TaNb5N6 (Cm)
functional: PBE
shortest Ta–neighbor distance in the first coordination shell: 2.195 Å
longest Ta–X distance (X = first-shell neighbor): 2.207 Å

TiTaVSi₆ (P2, No. 3)
functional: r²SCAN
shortest Ta–neighbor distance in the first coordination shell: 2.588 Å
longest Ta–X distance (X = first-shell neighbor): 2.727 Å

TaNbO₅ (P2/m, No. 10)
functional: PBEsol
shortest Ta–neighbor distance in the first coordination shell: 1.816 Å
longest Ta–X distance (X = first-shell neighbor): 2.053 Å

TaW4 (C2/m)
functional: PBEsol
shortest Ta–neighbor distance in the first coordination shell: 2.754 Å
longest Ta–X distance (X = first-shell neighbor): 2.761 Å

TiTa2IrCo8 (Cm)
functional: PBE
shortest Ta–neighbor distance in the first coordination shell: 2.551 Å
longest Ta–X distance (X = first-shell neighbor): 2.656 Å

Ta₃Ge₂Si₄ (C2, No. 5)
functional: PBE
shortest Ta–neighbor distance in the first coordination shell: 2.624 Å
longest Ta–X distance (X = first-shell neighbor): 3.304 Å

TaVP₂ (C2, No. 5)
functional: r²SCAN
shortest Ta–neighbor distance in the first coordination shell: 2.466 Å
longest Ta–X distance (X = first-shell neighbor): 2.550 Å

Ta₃CN₂ (C2/m, No. 12)
functional: r²SCAN
shortest Ta–neighbor distance in the first coordination shell: 2.152 Å
longest Ta–X distance (X = first-shell neighbor): 2.374 Å

Ta₂O₅ (Cm, No. 8)
functional: r²SCAN
shortest Ta–neighbor distance in the first coordination shell: 1.861 Å
longest Ta–X distance (X = first-shell neighbor): 2.301 Å

YScTa₂O₈ (P2, No. 3)
functional: PBEsol
shortest Ta–neighbor distance in the first coordination shell: 1.890 Å
longest Ta–X distance (X = first-shell neighbor): 2.179 Å

TaNb₃P₄ (Pm, No. 6)
functional: PBE
shortest Ta–neighbor distance in the first coordination shell: 2.398 Å
longest Ta–X distance (X = first-shell neighbor): 2.648 Å